First-principles data

Al3In in No. 139, (100) slab, 6.3 Å film by DFT-LDA (remark: doubtful: it includes the strain energy of another functional's geometry) => surface energy σ 0.88 J/m^2
CdZnSeTe in No. 160, (11-20) slab, 15.3 Å film by r2SCAN meta-GGA (remark: doubtful: it includes the strain energy of another functional's geometry) => surface energy σ 0.33 J/m^2
Al2CO in No. 46, (010) slab, 7.8 Å film by r2SCAN meta-GGA => electron affinity 3.41 eV
Mo2CoS4 in No. 12, (100) slab, 5.6 Å film by DFT (PBE) => surface energy σ 2.37 J/m^2